Computed values

germanium
functional: BEEF-vdW
lattice parameter a: 5.803 angstrom
measured: a = 5.65 Å (diamond, 290 K)